Simulation summary

LAK on r2SCAN geometries gives Zn2SnO4 (P4122) with Mo on 3.12% of the Zn sites (7.7×10²⁰ cm⁻³) (periodic array of neutral dopants, site beside 6 O, at the undoped r2SCAN lattice, no spin-orbit coupling) (remark: not checked against measurements) a dopant-induced VB edge shift (host-core reference) of -0.025 eV, a fraction of spectral weight preserved at the valence band edge of 88 %, a proportion of the VBM wavefunction residing on Mo of 0.1 %, a valence-band-edge spin splitting ΔE_v (minority − majority) of 0.006 eV, a shift of the conduction band minimum on doping, referenced to the host atomic cores of -0.003 eV and a Bloch spectral weight of the CB edge of 99 %.
r2SCAN on r2SCAN+rVV10 geometries predicts that 2H-MoS₂ (space group P63/mmc) with Ti replacing 4.17% of the Mo atoms (7.7×10²⁰ cm⁻³) (bulk layered crystal, periodic array of neutral dopants, at the undoped r2SCAN+rVV10 lattice, no spin-orbit coupling) (remark: not checked against measurements; its carriers just fill a band of the ordered array, and might be free in a random alloy) has a dopant-induced VB edge shift (host-core reference) of 0.140 eV, a fraction of spectral weight preserved at the valence band edge of 89 %, a proportion of the VBM wavefunction residing on Ti of 4.0 %, a shift of the conduction band minimum on doping, referenced to the host atomic cores of 0.053 eV, a Bloch spectral weight of the CB edge of 95 % and a projection of the CBM state onto Ti of 0.4 %.
TASK on r2SCAN geometries predicts that the 3C polytype of SiC (F-43m) with selenium substituting for 6.25% of the carbon at a dopant density of 3.0×10²¹ cm⁻³ (periodic array of neutral dopants, at the undoped r2SCAN lattice, no spin-orbit coupling) (remark: not checked against measurements) has a dopant-induced VB edge shift (host-core reference) of -0.151 eV, a fraction of spectral weight preserved at the valence band edge of 98 %, a proportion of the VBM wavefunction residing on Se of 7.9 %, a shift of the conduction band minimum on doping, referenced to the host atomic cores of -0.419 eV, a Bloch spectral weight of the CB edge of 98 % and a projection of the CBM state onto Se of 4.5 %.
HSE06 on r2SCAN geometries gives AlP (F-43m) at a substitutional Cd doping level of 7.6×10²⁰ cm⁻³ (Al-site dopant fraction x = 3.12%) (periodic array of neutral dopants, at the undoped r2SCAN lattice, no spin-orbit coupling) (remark: not checked against measurements) a dopant-induced VB edge shift (host-core reference) of 0.186 eV, a fraction of spectral weight preserved at the valence band edge of 77 %, a proportion of the VBM wavefunction residing on Cd of 6.0 %, a shift of the conduction band minimum on doping, referenced to the host atomic cores of 0.059 eV, a Bloch spectral weight of the CB edge of 98 % and a projection of the CBM state onto Cd of 1.5 %.
HSE06 on r2SCAN geometries gives indium-doped silicon (Fd-3m) with a substitutional dopant concentration of 3.9×10²⁰ cm⁻³ (0.781 at.%) (periodic array of neutral dopants, at the undoped r2SCAN lattice, no spin-orbit coupling) (remark: not checked against measurements) a dopant-induced VB edge shift (host-core reference) of 0.172 eV, a fraction of spectral weight preserved at the valence band edge of 76 %, a proportion of the VBM wavefunction residing on In of 8.2 %, a shift of the conduction band minimum on doping, referenced to the host atomic cores of 0.024 eV, a Bloch spectral weight of the CB edge of 99 % and a projection of the CBM state onto In of 0.7 %.